Calculated properties

gaseous AlI3, name: aluminium triiodide
functional: ωB97X-D3(BJ)
harmonic wavenumber (mode 1 of 6 in ascending order): 64 cm-1
harmonic wavenumber (mode 2 of 6 in ascending order): 64 cm-1
harmonic wavenumber (mode 3 of 6 in ascending order): 148 cm-1
harmonic wavenumber (mode 4 of 6 in ascending order): 172 cm-1
harmonic wavenumber (mode 5 of 6 in ascending order): 462 cm-1
harmonic wavenumber (mode 6 of 6 in ascending order): 462 cm-1

gaseous InH2(tBu)
functional: PBE0-D3(BJ)
dipole moment: 0.74 D
HOMO energy: -6.58 eV
computed HOMO-LUMO gap: 4.99 eV
zero-point energy: 344.6 kJ/mol
standard entropy at 298 K: 383 J/(mol K)
harmonic wavenumber of the strongest infrared band: 1768 cm-1